tetragonal Al2 As3 B1 [I-4m2] | GGA-PBEsol | calculated lowest direct bandgap: 0.814 eV